| compound | system | theory | remark | initial-state part of the O 1s shift (relative to O bonded to O in gaseous O3) [eV] |
|---|---|---|---|---|
| α-cristobalite SiO2(101) with 4.9 Q³ silanols/nm² | O atom (in C4H10GaO3; bonded to H and O; donating an H bond to O) of the adsorbed product of the step O-GaEt2* + O3 → O-GaEt(CH2CH2-OOOH)* (earlier: GaEt3 binds at O-H and loses Et as C2H6), surface coverage 0.61 nm⁻² | r²SCAN ΔSCF on r²SCAN+rVV10 geometries | not checked against measurements; the product may have lower forms | -1.56 |